{"compound": "the reaction Me-amd* + HCOOH* → HMe-amd* + HCOO* on Ru(10-15)", "system": "HMe-amd: N,N'-dimethylacetamidine, Me-amd: N,N'-dimethylacetamidinate", "method": "harmonic transition-state theory on r2SCAN+rVV10//rev-vdW-DF2", "remark": "the same calculation in rev-vdW-DF2 missed its lab check on barriers", "log10 k_fwd (s⁻¹ per site, unit coverages) at 200 °C": 5.0, "log10 k_fwd (s⁻¹ per site, unit coverages) at 300 °C": 6.4, "log10 k_fwd (s⁻¹ per site, unit coverages) at 400 °C": 7.4, "300 °C reverse rate constant per site at unit coverages, log10(k/s⁻¹)": 0.7}
{"compound": "the reaction H2* + O* → OH* + H* on Mo/Si-terminated tetragonal MoSi2(110)", "method": "harmonic transition-state theory on RPBE//rev-vdW-DF2", "log10 k_fwd (s⁻¹ per site, unit coverages) at 200 °C": 1.7, "log10 k_fwd (s⁻¹ per site, unit coverages) at 300 °C": 3.6, "log10 k_fwd (s⁻¹ per site, unit coverages) at 400 °C": 4.8, "300 °C reverse rate constant per site at unit coverages, log10(k/s⁻¹)": 8.5}
{"compound": "Langmuir–Hinshelwood step Al(CH₃)₃Cl* + MoCl₄* → Al(CH₃)₂Cl* + Mo(CH₃)Cl₄* on Mo(110)", "method": "harmonic transition-state theory on optB88-vdW//rev-vdW-DF2", "remark": "the same calculation in rev-vdW-DF2 missed its lab check on barriers; a pose with a barely broken bond is lower; only an estimate, as no saddle converged; a reactant or product has no intact minimum", "log10 k_fwd (s⁻¹ per site, unit coverages) at 200 °C": 13.0, "log10 k_fwd (s⁻¹ per site, unit coverages) at 300 °C": 13.1, "log10 k_fwd (s⁻¹ per site, unit coverages) at 400 °C": 13.1}
{"compound": "CH₂CH(C)O(ads) → CHCH(C)O(ads) + H(ads) on the Rh(211) surface", "method": "harmonic transition-state theory on r2SCAN+rVV10//rev-vdW-DF2", "remark": "the same calculation in rev-vdW-DF2 missed its lab check on barriers; the slab's lower magnetic state isn't used", "log10 k_fwd (s⁻¹) at 200 °C": 4.7, "log10 k_fwd (s⁻¹) at 300 °C": 6.2, "log10 k_fwd (s⁻¹) at 400 °C": 7.3, "300 °C reverse rate constant per site at unit coverages, log10(k/s⁻¹)": 6.4}
{"compound": "CH₃C(O)₂CHC(CH₃)O* fragmentation step giving CH₃C(CH)O* + CH₃C(O)O* on an Ir(211) slab", "method": "harmonic transition-state theory on rev-vdW-DF2", "remark": "this method missed its lab check on barriers", "log10 k_fwd (s⁻¹) at 200 °C": 10.4, "log10 k_fwd (s⁻¹) at 300 °C": 10.9, "log10 k_fwd (s⁻¹) at 400 °C": 11.3, "300 °C reverse rate constant per site at unit coverages, log10(k/s⁻¹)": -6.2}
{"compound": "MoO₂(NH₂)* decomposition to MoO(NH₂)* + O* over Mo/N-terminated β-Mo₂N(001)", "method": "harmonic transition-state theory on optB88-vdW//rev-vdW-DF2", "remark": "the same calculation in rev-vdW-DF2 missed its lab check on barriers", "log10 k_fwd (s⁻¹) at 200 °C": 2.8, "log10 k_fwd (s⁻¹) at 300 °C": 4.6, "log10 k_fwd (s⁻¹) at 400 °C": 5.8, "300 °C reverse rate constant per site at unit coverages, log10(k/s⁻¹)": 7.0}
{"compound": "the reaction HCO* → CO* + H* on Si-terminated C54-TiSi2(111)", "method": "harmonic transition-state theory on optB88-vdW//rev-vdW-DF2", "remark": "the same calculation in rev-vdW-DF2 missed its lab check on barriers; no saddle was found on the path", "log10 k_fwd (s⁻¹) at 200 °C": 6.7, "log10 k_fwd (s⁻¹) at 300 °C": 8.1, "log10 k_fwd (s⁻¹) at 400 °C": 9.1, "300 °C reverse rate constant per site at unit coverages, log10(k/s⁻¹)": 4.9}
{"compound": "elementary step CH₂NCH* + * → CH₂N* + CH* on Si-terminated TaSi₂(10-12)", "method": "harmonic transition-state theory on r2SCAN+rVV10//rev-vdW-DF2", "remark": "the same calculation in rev-vdW-DF2 missed its lab check on barriers; the surface itself rearranges; the barrier may be far too high, as the path may not begin at the reactant's lowest pose", "log10 k_fwd (s⁻¹) at 200 °C": 2.7, "log10 k_fwd (s⁻¹) at 300 °C": 4.6, "log10 k_fwd (s⁻¹) at 400 °C": 5.9, "300 °C reverse rate constant per site at unit coverages, log10(k/s⁻¹)": -2.8}
{"compound": "CH₃NH* fragmentation step giving CH₃* + NH* on an W(110) slab", "method": "harmonic transition-state theory on RPBE//rev-vdW-DF2", "log10 k_fwd (s⁻¹) at 200 °C": -0.2, "log10 k_fwd (s⁻¹) at 300 °C": 2.2, "log10 k_fwd (s⁻¹) at 400 °C": 3.9, "300 °C reverse rate constant per site at unit coverages, log10(k/s⁻¹)": -9.4}
{"compound": "elementary step CH₃C(CH)NCCH₂* + * → CH₃CCH* + CH₂CN* on Si-terminated CoSi₂(111)", "method": "harmonic transition-state theory on optB88-vdW//rev-vdW-DF2", "remark": "the same calculation in rev-vdW-DF2 missed its lab check on barriers", "log10 k_fwd (s⁻¹) at 200 °C": 0.6, "log10 k_fwd (s⁻¹) at 300 °C": 2.7, "log10 k_fwd (s⁻¹) at 400 °C": 4.2, "300 °C reverse rate constant per site at unit coverages, log10(k/s⁻¹)": 3.2}
{"compound": "CH₃C* → CH₃* + C* on Al/Ir-terminated IrAl(110)", "method": "harmonic transition-state theory on optB88-vdW//rev-vdW-DF2", "remark": "the same calculation in rev-vdW-DF2 missed its lab check on barriers", "log10 k_fwd (s⁻¹) at 200 °C": -7.6, "log10 k_fwd (s⁻¹) at 300 °C": -4.0, "log10 k_fwd (s⁻¹) at 400 °C": -1.5, "300 °C reverse rate constant per site at unit coverages, log10(k/s⁻¹)": 5.3}
{"compound": "the reaction TaNF4* → TaF4* + N* on N-terminated ε-TaN(10-11)", "method": "harmonic transition-state theory on rev-vdW-DF2", "remark": "this method missed its lab check on barriers; the saddle has no imaginary mode on a rigid slab; the barrier may be too low, as DFT didn't follow the whole path", "log10 k_fwd (s⁻¹) at 200 °C": -1.5, "log10 k_fwd (s⁻¹) at 300 °C": 1.0, "log10 k_fwd (s⁻¹) at 400 °C": 2.8, "300 °C reverse rate constant per site at unit coverages, log10(k/s⁻¹)": 4.9}